Computed values

1. (110) CuReZr2 surface [Fm-3m, cubic]: r2SCAN+rVV10 surface energy 2.20 J/m^2
2. (001) CsPt2Zn2 surface [I4/mmm, tetragonal]: r2SCAN+rVV10 surface energy 0.59 J/m^2
3. (10-13) Au3BaGe3La2 surface [P-6m2, hexagonal]: DFT-PBE surface energy 0.76 J/m^2
4. Hf2RhAl3 [R-3m], (10-11) surface: r2SCAN+rVV10 surface energy 2.16 J/m^2
5. (10-13) AuBiSr surface [P63mc, hexagonal]: r2SCAN+rVV10 surface energy 0.79 J/m^2
6. (111) spinel MgO4Rh2 surface: r2SCAN+rVV10 (remark: may be polar) surface energy 2.23 J/m^2
7. (11-20) BIrSr2 surface [P-3m1, trigonal]: DFT-r2SCAN surface energy 0.85 J/m^2
8. Ca2Pd3Ga [R-3m], (0001) surface: DFT-r2SCAN surface energy 1.14 J/m^2
9. (101) BaKPt2 surface [Pmmn, orthorhombic]: DFT-PBE surface energy 0.39 J/m^2
10. (10-11) Pt3Te2 surface [R32, rhombohedral]: DFT-r2SCAN surface energy 0.61 J/m^2
11. LaNiZn4 [P-6m2], (10-10) surface, no spin: DFT-r2SCAN surface energy 1.12 J/m^2
12. (10-1) Ag3Cs2FTe2 surface [C2/m, monoclinic]: r2SCAN+rVV10 surface energy 0.34 J/m^2
13. (331) full-Heusler Ni2SnZr surface, no spin: DFT-r2SCAN surface energy 1.73 J/m^2
14. (001) Fe2Si2Tb surface [I4/mmm, tetragonal]: DFT-r2SCAN surface energy 2.00 J/m^2
15. (010) Cl3NbO surface [Cc, monoclinic]: r2SCAN+rVV10 surface energy 0.17 J/m^2
16. LaCuPb [P63/mmc], (10-13) surface: r2SCAN+rVV10 surface energy 1.16 J/m^2
17. (010) Ba2PdPt2 surface [Cmce, orthorhombic]: DFT-r2SCAN surface energy 0.63 J/m^2
18. LiBaF3 [Pm-3m], (110) surface: r2SCAN+rVV10 surface energy 0.82 J/m^2
19. (111) CuHfReZr surface [F-43m, cubic]: r2SCAN+rVV10 surface energy 2.31 J/m^2
20. LiAlSnSe4 [I-4], (121) surface: r2SCAN+rVV10 (remark: may be polar) surface energy 0.60 J/m^2
21. (100) H2N2Th surface [P21/c, monoclinic]: r2SCAN+rVV10 surface energy 0.48 J/m^2
22. (111) AuCa surface [Pm-3m, cubic]: DFT-PBE surface energy 0.66 J/m^2
23. CaRuSi3 [I4mm], (101) surface: DFT-r2SCAN surface energy 1.24 J/m^2
24. (110) LiPbPd2 surface [Fm-3m, cubic]: DFT-PBE surface energy 0.66 J/m^2